Computed values

BaYMnTe4 [P21/m] by r2SCAN+rVV10 (remark: has imaginary modes; without LO-TO splitting) => highest Γ-point phonon frequency 237 cm-1